First-principles data

GGA-PBEsol gives PtNiSi2 [Pmn21] a density of states N(E) averaged over approximately E_F ± 0.4 eV of 0.271 states/eV per atom.